Simulation summary

At the PBE level, Pb3 S1 Se2 Sn1 Te1 (Pmm2) shows a calculated band gap of 0.0 eV. At the PBE+D3(BJ) level, InGaAl2Sb4 (indium gallium aluminum antimonide) (P-4m2) (ε_[110] = -2%, uniaxial) (remark: doubtful: the gap is so narrow that the bands may be inverted) shows a hole effective mass (harmonic mean over directions) of 0.054 mₑ. At the LDA level, ZrHf4Nb3N8 (zirconium hafnium niobium nitride) (R3m) (at 10 GPa) shows a density of states within about 0.4 eV of the Fermi energy of 0.307 states/eV per atom. According to LDA, MnCoPtNi intermetallic (Pmmm) (+3% equibiaxial strain in (001)) (remark: doubtful) has an atomic volume of 12 Å3/atom. According to PW91, NbMnCoAl (F-43m) (-1.5% biaxial strain in the (001) plane) has an energy difference ΔE with respect to the unstrained lattice of 7.359 meV atom⁻¹ and an average in-plane stress (σxx + σyy)/2 (tensile > 0) of -5.860 GPa. At the PET-OMat-S (machine-learned potential) level, C1 Ge3 (P-4m2) shows an arithmetic mean of the Voigt and Reuss shear moduli of 49.02 GPa, an E_VRH of 124.8 GPa, an elastic stiffness constant C11 of 140.0 GPa, an elastic stiffness constant C12 of 68.46 GPa, an elastic stiffness constant C13 of 67.17 GPa and an elastic stiffness constant C33 of 139.0 GPa. According to rev-vdW-DF2, Se3 Te1 W2 (P3m1) (+1% equibiaxial strain in (0001)) has a calculated min. direct gap of 1.005 eV. According to PBE, Br3 Cl3 K2 Ru1 (R3m) (+2% equibiaxial strain in (0001)) has a lattice parameter a of 7.415 Å, a cell length c of 17.40 Å, a crystal density of 3.159 g/cm3, an average nearest-neighbor distance ⟨dNN⟩ of 2.668 Å, a minimum distance from K to its nearest neighbors of 3.511 Å and a longest K–neighbour distance in the first coordination sphere of 3.714 Å. At the r²SCAN0 level, Cd1 Ge1 O4 Zn1 (Imma) (ε_biax = +1.5% in the (010) plane, all other strains zero) shows a calculated min. direct gap of 3.669 eV. At the PBE+D3(BJ) level, 3R-NbS2 shows an atomic volume of 18 Å3/atom. According to PBE, NiZnInAs (P3m1) has a density of states within about 0.2 eV of the Fermi energy of 0.437 states/eV per atom and a mean Fermi velocity ⟨vF⟩ of 6.580 10⁵ m/s. At the PBE0@PBE level, AgZnF3 (Cmcm) (at 16 GPa) shows a calculated band gap of 4.1 eV. According to PET-MAD-S 1.6 (machine-learned potential), 3R-MoTe2 (R3m) (at 1 GPa) (remark: doubtful: it includes the strain energy of another functional's geometry) has an enthalpy relative to the trigonal prismatic 2H phase of -0.220 meV atom⁻¹. At the PBEsol level, ReTcB4 (rhenium technetium boride) (C2/m) (+1.5% equibiaxial strain in (001)) shows a density of states within about 0.4 eV of the Fermi energy of 0.226 states/eV per atom, an energy difference ΔE with respect to the unstrained lattice of 10.01 meV atom⁻¹ and an average in-plane stress (σxx + σyy)/2 (tensile > 0) of 11.83 GPa. At the r2SCAN level, In3PAs2 (P3m1) (on the lattice of In3PSb2) shows an average nearest-neighbor distance ⟨dNN⟩ of 2.728 Å and a mean distance d_avg of the 4 nearest atoms from the As site of 2.764 Å. At the Stillinger-Weber (force field) level, Cd2HgZnSe4 (Cm) (+1% biaxial strain in the (001) plane) shows an atomic volume of 27 Å3/atom.